Simulation summary

MACE-MPA-0 (machine-learned potential) predicts that Y₆Ga₂O in #225 has an E_form of -0.9 eV per atom.
r2SCAN+rVV10 gives HfSnZnN in #63 a cell parameter a of 3.244 Å, a unit-cell parameter b of 21.35 Å, a lattice constant c of 4.215 Å, a density ρ of 8.569 g/cm3 and an average distance from each atom to its closest neighbor of 2.205 Å.
MACE-MPA-0 (machine-learned potential) predicts that CoCr₂Se₄ in #12 (+3% (001) biaxial strain) has an energy relative to the unstrained structure of 10.88 meV/atom and a mean biaxial stress (tension positive) of 2.945 GPa.
MACE-MPA-0+D3(BJ) (machine-learned potential) gives LuScTa2N4O2 in Fmm2 a lowest ω_opt(Γ) (< 0 if imaginary) of -229.2 cm⁻¹.
DFT-PBEsol gives Sc2YAlN4 in Cm an average volume per atom of 11 A^3/atom.
hybrid DFT (HSE06) predicts that GdBi₂O₄Cl in #123 has a net magnetization of 0.9 μB/atom.
LDA+SOC gives SrNbS₃ in #221 a D(E) averaged from about 0.2 eV below to about 0.2 eV above EF of 0.279 states/eV per atom.
DFT-PBEsol predicts that Fr3NaBrCl3 in Amm2 has a n at 193 nm of 2.118, an extinction coefficient κ (λ = 193 nm) of 0.498 and a static refractive index n(0) averaged over directions of 1.645.
DFT (r2SCAN) predicts that ScO₂ (scandium dioxide) in #136 has an E_form of -2.7 eV per atom.
MACE-MPA-0 (machine-learned potential) predicts that Mn₆ZnGeN₂ in #123 has an average volume per atom of 11 A^3/atom.
hybrid DFT (HSE06) predicts that Ti2Ni3Si4 in P-3m1 has a theoretical VBM–CBM gap of 0.0 eV.
DFT (r2SCAN) gives Hf₃TaFe₄ in #123 an average volume per atom of 15 A^3/atom.
DFT (r2SCAN) predicts that Hf₂Zr₆ON in #123 (P4/mmm configuration, 67% heteroatomic pairs) has a D(E) averaged from about 0.4 eV below to about 0.4 eV above EF of 0.753 states/eV per atom and a relative energy vs. Fm-3m ordering of 2.014 meV/atom.
WC gives LiAg₂InCl₆ in #146 (at the lattice parameters of LiAg₂BiCl₆) (remark: doubtful) a hole effective mass (harmonic mean over directions) of 2.607 m_e.
HSEsol predicts that ordered Zr₀.₅Ti₀.₅N in #5 (-3% (010) biaxial strain) has a D(E) averaged from about 0.4 eV below to about 0.4 eV above EF of 0.300 states/eV per atom.
Experimentally, GeTe (R3m) has a hole mass of 0.3 m_e (2e+20 carriers per cm³, density-of-states). DFT-PBEsol predicts that α-germanium telluride in #160 (+1.5% shear, axes [1-100] and [11-20]) (remark: doubtful: the gap is so narrow that the bands may be inverted) has a hole effective mass (harmonic mean over directions) of 0.118 m_e.